DFT results

1. alpha-quartz SiO2 (P3221), Ga on Si's site next to interstitial H, net spin 1 μB at charge -1 and 0 μB at charge -2, in a metastable form at charge -2: DFT-HSE06 (remark: it has rearranged away from the named sites; one charge is never the lowest (negative U); the pair isn't bound at some charges; such values missed their lab check) luminescence band width at 0 K for capture of a hole by the defect with charge -2 0.63 eV
2. diamond-cubic Ge (Fd-3m), Bi on Ge's site next to a vacancy of Ge, net spin 2 μB at charge -1 and 1 μB at charge -2: HISS (remark: the spin is unsure; such values missed their lab check) full width at half maximum of the emission band at 0 K for electron capture at charge -1 0.08 eV, luminescence band width at 0 K for capture of a hole by the defect with charge -2 0.08 eV
3. wurtzite GaN (P6$_{3}$mc, #186), complex formed by a scandium-for-gallium substitution and a gallium vacancy (ScGa–VGa), total spin moment of 2 μB in the +1 charge state and 3 μB in the 0 charge state: DFT-HSE06 (remark: may be a broken-symmetry spin state; the spin is unsure; the pair isn't bound at some charges; such values missed their lab check) full width at half maximum of the emission band at 0 K for electron capture at charge +1 0.32 eV
4. monoclinic HfO2 (P21/c), vanadium (V, which isn't a vacancy) on Hf's site, net spin 0 μB at charge +1 and 1 μB at charge 0: DFT-HSE06 (remark: such values missed their lab check) full width at half maximum of the emission band at 0 K for electron capture at charge +1 0.54 eV
5. diamond cubic Si (Fd$\bar{3}$m, #227), complex formed by a selenium substitutional and a selenium substitutional (SeSi–SeSi), total spin moment of 1 μB in the +1 charge state and 0 μB in the 0 charge state: DD-r²SCAN (remark: such values missed their lab check) full width at half maximum of the emission band at 0 K for electron capture at charge +1 0.04 eV, luminescence band width at 0 K for capture of a hole by the defect with charge 0 0.05 eV
6. β-Si3N4 (P63/m), Zr on Si's site, net spin 1 μB at charge -1 and 0 μB at charge -2: HISS (remark: such values missed their lab check) luminescence band width at 0 K for capture of a hole by the defect with charge -2 0.76 eV
7. 4H-SiC (P63mc), O on C's site next to a vacancy of Si, on the hexagonal site of C and the quasi-cubic site of Si, net spin 2 μB at charge 0 and 1 μB at charge -1: HISS (remark: such values missed their lab check) full width at half maximum of the emission band at 0 K for electron capture at charge 0 0.42 eV, luminescence band width at 0 K for capture of a hole by the defect with charge -1 0.39 eV
8. monoclinic ZrO$_{2}$ (P2$_{1}$/c, #14), ruthenium-for-zirconium substitution (RuZr), total spin moment of 2 μB in the 0 charge state and 1 μB in the -1 charge state: DFT-HSE06 (remark: the host also self-traps holes; such values missed their lab check) luminescence band width at 0 K for capture of a hole by the defect with charge -1 0.52 eV